1. α-quartz O₂Si [P3₂21], Hf_{Si}-Cuᵢ complex, charge +2, spin 1/2, about C1 symmetry, nucleus: Si with 4 O at 1.57 to 1.68 Å, 2.77 Å from the atom with the most spin: HSE06 (remark: the isotropic part lacks core polarization) ²⁹Si Fermi contact term 3.19 MHz, ²⁹Si dipolar hyperfine coupling T (A∥ = a_iso + 2T) -0.51 MHz
2. 4H-SiC [P63mc], Tc on Si's site, 4H polytype, charge 0, spin 1/2, on the quasi-cubic site of Si, about C1 symmetry, nucleus: Si with 4 C at 1.88 to 1.89 Å, 3.09 Å from the atom with the most spin, mean of 2 alike: DD-PBE0 on HSE06 geometries (remark: the isotropic part lacks core polarization) ²⁹Si Fermi contact term -42.1 MHz, ²⁹Si dipolar hyperfine coupling T (A∥ = a_iso + 2T) -3.25 MHz
3. zinc-blende Si₀.₅Ge₀.₅, Pt_{Si}, an ordered alloy, charge +1, spin 1/2, about C3v symmetry, nucleus: Si with 4 Ge at 2.40 Å, 7.92 Å from the atom with the most spin, mean of 3 alike: PBEsol on HSE06 geometries (remark: sensitive to the k-mesh; rough, as it's sensitive to the k-mesh; the isotropic part lacks core polarization) ²⁹Si Fermi contact term -3.77 MHz, ²⁹Si dipolar hyperfine coupling T (A∥ = a_iso + 2T) -1.34 MHz
4. beta-N₄Si₃, Tc_{Si}, charge +2, spin 1/2, about Cs symmetry, nucleus: Si with 4 N at 1.71 to 1.78 Å, 3.05 Å from the atom with the most spin: DD-PBE0 on HSE06 geometries (remark: the isotropic part lacks core polarization) ²⁹Si Fermi contact term -27.0 MHz, ²⁹Si dipolar hyperfine coupling T (A∥ = a_iso + 2T) -2.55 MHz
5. Si, S_{Si}-Sn_{Si} complex, charge +1, spin 1/2, about C3v symmetry, nucleus: Si with 3 Si at 2.34 to 2.35 Å and 1 S at 2.41 Å, with the most spin, mean of 3 alike: DD-PBE0 on HSE06 geometries (remark: probably depends on the cell's size; the isotropic part lacks core polarization) ²⁹Si Fermi contact term -24.4 MHz, ²⁹Si dipolar hyperfine coupling T (A∥ = a_iso + 2T) -12.2 MHz
6. zircon-type O₄SiZr, F_{O}-V_{Si} complex, charge 0, spin 1/2, about Cs symmetry, nucleus: Si with 4 O at 1.62 to 1.63 Å, 3.38 Å from the atom with the most spin: r2SCAN on HSE06 geometries (remark: the isotropic part lacks core polarization) ²⁹Si Fermi contact term 0.28 MHz, ²⁹Si dipolar hyperfine coupling T (A∥ = a_iso + 2T) -0.38 MHz
7. rutile GeO₂, Ga_{Ge}-Si_{Ge} complex, charge +1, spin 1, about Cs symmetry, nucleus: Si with 6 O at 1.73 to 1.85 Å, part of the defect, 4.62 Å from the atom with the most spin: PBEsol on HSE06 geometries (remark: not a gapped ground state in this method; the isotropic part lacks core polarization) ²⁹Si Fermi contact term 8.59 MHz, ²⁹Si dipolar hyperfine coupling T (A∥ = a_iso + 2T) -0.13 MHz
8. zircon-type HfO₄Si, Ni_{Hf}, charge -2, spin 1, about C2v symmetry, nucleus: Si with 4 O at 1.61 to 1.63 Å, 2.71 Å from the atom with the most spin: HSE06 (remark: the isotropic part lacks core polarization) ²⁹Si Fermi contact term 1.79 MHz, ²⁹Si dipolar hyperfine coupling T (A∥ = a_iso + 2T) -0.67 MHz
9. sinoite (N₂OSi₂), Co_{Si}, charge -1, spin 2, about C1 symmetry, nucleus: Si with 1 O at 1.63 Å and 3 N at 1.68 to 1.73 Å, 3.01 Å from the atom with the most spin: DD-PBE0 on HSE06 geometries (remark: the isotropic part lacks core polarization) ²⁹Si Fermi contact term 2.11 MHz, ²⁹Si dipolar hyperfine coupling T (A∥ = a_iso + 2T) -0.35 MHz